First-principles data

crystal; space group; theory; remark; energy of mixing from MgGeAs2 and MgGeSb2 in the I-42d structure [meV/atom]
AsGeMgSb; I212121, no. 24; LC-ωPBE; doubtful: it includes the strain energy of another functional's geometry; 26.89